Calculations on a surface Ir atom (bonded to 9 Ir, and to N of the adsorbate; 0.2 Å above the adsorbate-free surface's top heavy atom; one of 2 alike) beside intact adsorbed HfCp(NMe2)3 on adsorbate-free Ir(111) (surface coverage 0.98 nm⁻²) with r2SCAN on r2SCAN+rVV10 geometries (remark: partly dissociated, with a bond stretched by over 18%) yield a ground-state Bader charge of Ir of 0.09 e and a Bader charge on core-ionised Ir, counting the hole's positive charge of -0.06 e.